Q: What does HSE06 give for the fluorine–vacancy complex (F_O–V_O) in quartz (SiO₂) in P3₂21 (net magnetization 1 μB (q = 0), 0 μB (q = -1), metastable geometry for q = -1) (remark: such values missed their lab check)?
A: The free-to-bound emission linewidth at 0 K (hole capture in charge state -1) is 0.67 eV.

Task: estimate the HSE06 on r2SCAN geometries result for an O atom (bonded to 2 Ga at 1.78 to 1.79 Å) in a-InGaO (In:Ga = 1:5) (undefected host, quenched structure no. 6) (remark: such values missed their lab check; a learned potential made the glass).
Answer: ¹⁷O QCC (C_Q) -5.04 MHz

Q: What does ωB97X-D3(BJ) give for an intermediate of the gas-phase ligand exchange Rh(CH2CHCH2)(CO)2 + GeH4 → RhH(CO)2 + GeH3CH2CHCH2 (singlet, whose only reacting bonds are the old Rh-C and the new Rh-H)?
A: The ΔS(298 K, 1 bar) relative to separated reactants is -144.0 J/(mol K), the r_Rh–Ge (extra reactant–reactant bond) is 2.42 angstrom, the MBO(Rh–Ge) for the additional bond between reactants 1 and 2 is 0.80 and the net Hirshfeld charge on the first reactant moiety is 0.20 e.

Task: estimate the HSE06 on r2SCAN geometries result for a Zn atom (bonded to 4 O; 3.36 Å from the defect) at an O vacancy (charge +2; the missing O was bonded to 2 Ga and 1 Zn; nearest metals Zn at 2.1 Å, Ga at 2.4 Å, Zn at 2.9 Å, Ga at 2.9 Å and In at 3.1 Å) in non-crystalline InGaZnO₄ (remark: such values missed their lab check; a learned potential made the glass).
Answer: ⁶⁷Zn quadrupolar coupling constant C_Q -17.9 MHz

Task: estimate the r²SCAN result for substitutional lithium on the molybdenum site in cubic Mo₃Si (molybdenum silicide) in Pm-3n (Δμi ≤ 0 and vacancy E_f ≥ 0 as the only bounds on the rich limits, no limits from other compounds) (remark: not checked against measurements).
Answer: solution energy of Li under Mo-rich conditions, relative to bulk Li 1.21 eV and solution energy of Li under Si-rich conditions, relative to bulk Li 0.77 eV

Task: estimate the HSE06+D3(BJ) result for an O dangling bond (backed by one Si) near the interface of amorphous SiO₂ on monolayer MoS₂ (0.7 Å into the a-SiO₂ from interface 2) (remark: one site in one model; a metastable level; includes a wider rearrangement of the stack; the defect moves or rebonds away from this site; this method missed its lab check).
Answer: Et − EV (+1/0, ML MoS₂) 1.21 eV and Et − EV (0/-1, ML MoS₂) 0.60 eV

Task: estimate the rev-vdW-DF2 result for adsorbed Hf(HBr)NBr₂ on Hf/N-terminated HfN(100).
Answer: nearest surface N distance from adsorbate Hf 2.13 angstrom, shortest Hf-Hf bond length at the adsorbate/surface interface 2.98 angstrom, nearest surface Hf distance from adsorbate Br 2.83 angstrom, nearest surface Hf distance from adsorbate N 2.01 angstrom, longest intra-adsorbate Hf-Br bond length 3.26 angstrom and d_Br–H of the adsorbed species 1.53 angstrom

Task: estimate the one-shot HSE06 on r2SCAN+rVV10 orbitals and geometries result for a free-standing (001) film of 6 cation layers cut from polar orthorhombic (Pca21) ZrO2 (polar axis c, 1×2 cell, with 2 × (OH⁻ added on the positive face and H⁺ added on the negative face), doped with 2 In for Zr and 1 O vacancy per 53 Å² cell, dopants in the outermost cation layer at the polarization's positive face) (remark: not checked against measurements; includes a lasting rearrangement of the host; sensitive to the arrangement of H; the k-mesh can miss a band edge).
Answer: IP of the P+ surface 8.14 eV, ionization energy (IE) at the face with negative polarization charge 6.51 eV, electron affinity (positive polarization face) 3.68 eV, electron affinity (EA) on the face with negative polarisation charge 2.05 eV and calculated band gap (counting any surface states) 4.46 eV

Q: What does r2SCAN on HSE06 geometries give for a substitutional technetium impurity in cubic diamond (C) (charge 0, spin 1/2, about D2d symmetry, nucleus: C with 4 C at 1.53 to 1.55 Å, 4.38 Å from the atom with the most spin, mean of 4 alike) (remark: in a test radical the isotropic part was over 25% off the all-electron value)?
A: The ¹³C Fermi contact term a is 1.16 MHz and the axial component b of the carbon-13 hyperfine tensor (A∥ = a + 2b) is 0.23 MHz.

Task: estimate the r²SCAN result for a boron interstitial in tetragonal Ru-Al compound Ru₂Al₃ in I4/mmm (energetically preferred site, B with 2 Al and 4 Ru neighbors).
Answer: QTAIM atomic charge q(B) -0.99 e and V_Bader(B) 9.6 Å³

Task: estimate the HSE06 on r2SCAN+rVV10 geometries result for an isolated slab with 6 metal-atom layers built from bulk ferroelectric Pca21 ZrO₂ in the (100) orientation (polar axis along c, 2 HF adsorbed on each surface per 26 Å² cell) (remark: not checked against measurements; the bare film is only metastable; sensitive to the arrangement of H).
Answer: Δ(E_vac − E_VBM) relative to the bare film (bulk VBM, mean of the two faces) -0.12 eV

Task: estimate the harmonic transition-state theory on optB88-vdW//rev-vdW-DF2 result for the reaction AlI3* → AlI2* + I* on Al-terminated γ-TiAl(110) precovered with 8.8 Cl per nm² (slab cell with a surface area of 1.37 nm²) (remark: the same calculation in rev-vdW-DF2 missed its lab check on clean surfaces' barriers; the surface itself rearranges; the layer rearranges into a higher form than its reference, and a lower one may exist; the layer has a lower arrangement that the search missed; the search may have missed a lower arrangement of the layer; may include a further rebuilding of the surface; the layer is metastable; may be too fast, as any rise to the separated fragments isn't counted).
Answer: log10(k1/s⁻¹), forward step, T = 200 °C 6.4, log10(k1/s⁻¹), forward step, T = 300 °C 7.5 and log10(k1/s⁻¹), forward step, T = 400 °C 8.2